Computed values

PBEsol on HSE06 geometries predicts that B on Si's site next to interstitial H in HfSiO4 in I41/amd (charge -1, spin 1/2, about C1 symmetry, nucleus: O with 1 Si at 1.65 Å and 2 Hf at 2.08 to 2.26 Å, 2.79 Å from the atom with the most spin) (remark: this charge is never the stable one) has a ¹⁷O Fermi contact term of -43.5 MHz, a ¹⁷O anisotropic HFCC A_aniso (A∥ = A_iso + 2A_aniso) of -6.63 MHz, a ¹⁷O NQCC of 2.70 MHz and an integrated spin magnetization in the atom's Voronoi volume of 0.053 electrons.
LAK on r2SCAN geometries gives an O atom (bonded to 2 In and 1 Ga; 3.02 Å from the defect) at an O vacancy (charge 0; the missing O was bonded to 4 In; nearest metals In at 1.6 Å, In at 2.2 Å, In at 2.2 Å, In at 2.6 Å and In at 3.6 Å) in amorphous In-Ga-O with In:Ga = 2:1 (remark: such values missed their lab check; a learned potential made the glass) an electric quadrupole coupling constant C_Q of the O-17 nucleus of 4.07 MHz.
r2SCAN predicts that the oxygen-oxygen pair (O_As–O_As) in AlAs (charge +2, C2v symmetry, local vibrational mode: the 5th highest of 10 found about its light atoms) (remark: further local modes may be missing; may lie within the host's longitudinal optical band) has a harmonic wavenumber of 418 cm^-1 and a harmonic frequency with ¹⁸O replacing ¹⁶O at both O sites of the defect of 416 cm^-1.
PBE0-D3(BJ)//ωB97X-D3(BJ) predicts that the gas-phase reaction Hf(MeCp)2(CH3)2 + Si(O)(OSiH3)2 → Hf(OSi(OSiH3)2(cyclo[C(CH3)CHCHCHCH]))(MeCp)(CH3)2 (second reactant: a molecular model of a silanone, which is an Si=O; surface modeled: silica) (remark: not checked against measurements) has a ΔrH(298 K) of -228.4 kJ mol⁻¹.
HSE06 gives the Al_Si defect near the interface of SiO2 with the polar faces of Al0.25Ga0.75N (1.7 Å into the amorphous SiO2 from interface 1, the metal face, (0001), of Al0.25Ga0.75N against SiO2, at a site bonded to 4 O) (remark: one site in one model) a total spin moment in charge state 0 of 1 Bohr magnetons, a d_min of the Al atom (bond to O, q = 0) of 1.696 Å, an IAO-based partial atomic charge on Al at total charge 0 of 1.39 e and a peak single-atom spin from Hirshfeld population analysis, on O, in the 0 charge state of 0.61 Bohr magnetons.
r2SCAN predicts that a Ga atom (bonded to 4 O; 3.19 Å from the defect) at interstitial H (charge -1; as H on metal; nearest metals Zn at 1.6 Å, Ga at 1.7 Å, Ga at 3.2 Å, Ga at 3.5 Å and Zn at 3.6 Å) in non-crystalline In–Ga–Zn oxide with [In]:[Ga]:[Zn] = 2:3:1 (remark: not checked against measurements; a learned potential made the glass; usually not the lowest form at this charge; without the cell's charged background, about 0.2 eV higher per unit of positive charge; with the core hole its sign may differ) has a Ga 1s binding energy shift in the initial-state approximation, relative to the Ga mean in the pristine film of -0.38 eV and a Ga 1s binding energy shift in the initial-state approximation, relative to the same atom without the defect of -0.38 eV.
r2SCAN+rVV10 predicts that Bi_6/β-Si3N4(10-10) with surface NH2 and NH densities of 4.5 and 4.5 nm⁻², respectively (lowest flat-lying form) has a shortest Bi-Bi distance in the cluster of 2.89 Å, a shortest interatomic distance to N in the surface of 2.59 Å, a cluster net charge from Bader analysis of -0.01 e, a Σm_Hirshfeld over the cluster atoms (spin only) of 0.0 Bohr magnetons and a cluster/support interaction energy with the isolated cluster kept at its adsorbed geometry (positive for attraction) of 1.82 eV.
HSE06 gives Re on Si's site in alpha-quartz SiO2 in P3221 (charge 0, spin 1/2, about C2 symmetry, nucleus: O with 1 Si at 1.62 Å and 1 Re at 1.89 Å, 1.89 Å from the atom with the most spin, mean of 2 alike) a ¹⁷O Fermi contact term of -1.85 MHz, a ¹⁷O anisotropic HFCC A_aniso (A∥ = A_iso + 2A_aniso) of -11.6 MHz, a ¹⁷O NQCC of -4.72 MHz, a quadrupole asymmetry parameter of 0.35, an integrated spin magnetization in the atom's Voronoi volume of 0.066 electrons and a Np↑ − Np↓ in the atom's PAW sphere of 0.035 electrons.
DD-PBE0 on r2SCAN geometries predicts that Sr interstitial in a-Si2N2O (charge 0, mean over cells' lowest sites) (remark: not checked against measurements; a learned potential made the glass; the guest binds to a flaw of the glass in some cells; the glass settled further in some cells) has a solution energy relative to an isolated Sr atom of -3.30 eV.
HISS predicts that oxygen interstitial near the heterointerface of an amorphous HfO2 film on amorphous InGaZn4O7 (4.0 Å into the amorphous InGaZn4O7 from interface 2, bonded to 1 O at charge +2, bonded to 4 Zn at charge -2) (remark: one site in one model; the same calculation in HSE06 missed its lab check) has an effective U for charge state -1 of -0.79 eV.
rev-vdW-DF2 predicts that solid Ga2(C6H14NO)2(Me)4 (C6H14NO has SMILES CC(C)N([O-])C(C)C) (molecular crystal, space group P-1, 1 formula unit per primitive cell, hypothetical packing copied from the Al analogue) has a mean Ga–O bond distance of 2.002 Å, a mean Ga–C bond distance of 1.974 Å, a shortest intermolecular d(H···H) of 2.22 Å, a shortest intermolecular C···H distance of 2.91 Å and a shortest intermolecular N···H distance of 2.85 Å.
ωB97M-V/SMD//B3LYP-D4 gives the intermediate in the aqueous cleavage of the Ge-Ge bond of Ge(OGeH3)(GeH3)2-GeH3 (a cluster model of germanium under its native oxide) by F⁻ (3 further explicit waters, etchant at 1 mol/L, direct path with no adduct; at this point: with the bond broken and a new group on the center) a partial charge on the central Ge from IAO population analysis of 0.94 e, a charge of the departing Ge atom in the intrinsic atomic orbital basis of -0.41 e and a Ge-F WBO (newly formed bond) of 0.57.
r2SCAN gives decohesion between adjacent (01-12) planes in Pd2Al3 in P-3m1 (D513 structure, cut between atomic planes 1.93 Å apart, with Pd and Al outermost on both sides) (remark: the indices depend on the axes' setting, which may be turned 180° about c from the usual one) an areal density of broken bonds of 42.5 per nm² and a longitudinal modulus along the plane normal of 260 GPa.
LC-ωPBE-D3(BJ)/SMD//B3LYP-D4 gives HF-induced splitting of SiF3-OSi(OH)3 (SiO2 model cluster) at its Si–O bond under aqueous conditions (1 further explicit water, etchant at 1 mol/L, associative path) (remark: this method missed its lab check) a Gibbs free energy of association of the separated reactants into the reactant complex at 25 °C of 25.8 kJ mol⁻¹, a first transition-state free energy with respect to infinitely separated reactants (silicon–fluorine bond formation and hydrogen transfer, 25 °C) of 35.9 kJ mol⁻¹, a relative Gibbs energy of intermediate 1 (adduct, 25 °C, separated reactants = 0) of 23.0 kJ mol⁻¹, a relative free energy of the second transition structure (H transfer) at 25 °C, with the sum of the isolated reactants set to zero of 27.4 kJ mol⁻¹ and a relative Gibbs energy of the post-reaction complex (25 °C, separated reactants as zero) of 31.9 kJ mol⁻¹.
HSE06 gives an O vacancy near the interface of amorphous Al2O3 on ZnO(11-20) (3.8 Å into the ZnO from interface 1, at a site bonded to 4 Zn) (remark: one site in one model) a total spin moment in charge state +2 of 0.00 Bohr magnetons and a shortest Zn-Zn distance across the vacancy in charge state +2 of 3.97 Å.
HSE06 gives Sn_Ga with added H near the a-HfO2/a-InGa3Zn2O8 interface (1.2 Å into the amorphous InGa3Zn2O8 from interface 1) (remark: one site in one model; includes a wider rearrangement of the stack; not checked against measurements) a passivation reaction energy referenced to H2 molecules, with the Fermi level at mid-gap of amorphous InGa3Zn2O8 (negative = exothermic) of -2.08 eV.
rev-vdW-DF2 gives CH3CH(CH3)NCCH3 adsorbed on Al/Cu-terminated η2-CuAl (001) (b < c < a axis convention) a net adsorbate charge (Bader partitioning of the electron density) of -0.93 e, a work-function difference between the surface with and without the adsorbate, one adsorbate per 1.23 nm² of -0.69 eV and a highest-frequency harmonic mode of the adsorbate of 3012 cm^-1.
r2SCAN predicts that an H interstitial defect near the Al2O3–Al0.25Ga0.75N(0001) interface (0.9 Å into the Al0.25Ga0.75N from interface 2, the N face, (000-1), of Al0.25Ga0.75N against Al2O3, bonded to 1 N at charge +1, bonded to 2 Al at charge -1) (remark: one site in one model; the H stays a proton, with its electrons on the stack's own atoms; its depth differs with its charge; the same calculation in HSE06 missed its lab check) has an effective U for charge state 0 of -2.65 eV.
HSE06 on r2SCAN+rVV10 geometries gives Ti-doped polar orthorhombic HfO2 (Pca2₁) with Ti on 6.25% of cation sites (clamped to the polar phase's (111) plane at -2% biaxial strain, in its own lowest orientation, one quasi-random Hf30Ti2O64 cell) (remark: not checked against measurements) a computed energy band gap (counting any defect levels) of 4.7 eV.
harmonic transition-state theory on r2SCAN+rVV10//rev-vdW-DF2 gives the decomposition of surface-bound CH3C(CH2)(CH3)N to surface-bound CH3C(CH2)CH3 and N on Mo(110) with 23.2 coadsorbed B atoms per nm² (1.12 nm² cell) (remark: the same calculation in rev-vdW-DF2 missed its lab check on clean surfaces' barriers) a log10(k1/s⁻¹), forward step, T = 200 °C of 1.6, a log10(k1/s⁻¹), forward step, T = 300 °C of 3.7, a log10(k1/s⁻¹), forward step, T = 400 °C of 5.2 and a log₁₀(k_−1/s⁻¹), reverse step, per site with θ = 1 for each reacting adsorbate, T = 300 °C of 0.6.
rev-vdW-DF2 predicts that outward diffusion of C at the Al-terminated NiAl(100) surface (1.5 C atoms/nm², from its most stable site up to 2.15 Å deep to that on the surface) (remark: not checked against measurements; a host atom moved far off its site; metastable, as a structure with a displaced host atom lies lower; a lower minimum on the inner side makes the barrier from there higher; the saddle leads to a state with a displaced host atom; not the effective barrier, as the route passes a lower minimum that would trap the atom) has a saddle-point energy relative to the initial site, ZPE not included of 0.00 eV.
LAK with a full core hole on r2SCAN geometries gives an O atom (neighbours Ga at 1.85 Å (which has 4 O), Ga at 1.87 Å (4 O), In at 2.12 Å (5 O); 2.42 Å from the defect) at an O vacancy (charge +2; the missing O was bonded to 2 In and 1 Ga; nearest metals Ga at 2.1 Å, In at 2.2 Å, In at 2.3 Å, In at 3.2 Å and Zn at 3.3 Å) in amorphous In-Ga-Zn oxide (In:Ga:Zn = 3:1:1) (1 eV broadening, energy scale calibrated to ZnO's measured peak) (remark: not checked against measurements; a learned potential made the glass; includes a lasting rearrangement of the glass) an absorption cross-section at the only O K-edge peak of 1.10 Mb.
r2SCAN on r2SCAN+rVV10 geometries predicts that one Ne atom in Sc2O3 with an amorphous structure (at one cell's lowest site, centred 2.47 Å from the nearest atom of the undisturbed glass, closest contact Ne to O 2.54 Å) (remark: not checked against measurements; a learned potential made the glass) has a ΔE_sol (free gas → dissolved state, negative if exothermic) of 0.49 eV.
r2SCAN gives a Ga atom (bonded to 5 O; 1.99 Å from the defect) at an O vacancy (charge +2; the missing O was bonded to 3 Ga; nearest metals Ga at 1.9 Å, Ga at 1.9 Å, Ga at 2.0 Å, Ga at 3.5 Å and Ga at 3.6 Å) in amorphous In-Ga oxide (In:Ga = 1:5) (remark: not checked against measurements; a learned potential made the glass; without the cell's charged background, about 0.2 eV higher per unit of positive charge; with the core hole its sign may differ) a Ga 1s binding energy shift in the initial-state approximation, relative to the Ga mean in the pristine film of 0.09 eV and a Ga 1s binding energy shift in the initial-state approximation, relative to the same atom without the defect of -0.04 eV.